First-principles data

BrClPb3S2 [Cm, #8] was studied in DFT-PBEsol, where its theoretical smallest direct gap equals 1.283 eV.

Within evGW@r²SCAN, CdS (cadmium sulfide) [P4_2/mnm, #136] (uniaxial strain ε = -3.6% along [110]) is found to have a theoretical smallest direct gap of 2.522 eV. When unstrained CdS (wurtzite, P63mc) is measured, the band gap is 2.53 eV (300 K).

CsKLiTe4V [I-4, #82] was studied in DFT (r2SCAN), where its theoretical smallest direct gap equals 0.973 eV.

RbK3Na4S4 [I4mm] (+5.4% shear strain between [100] and [001]) was studied in hybrid DFT (HSE06), where its theoretical smallest direct gap equals 3.516 eV.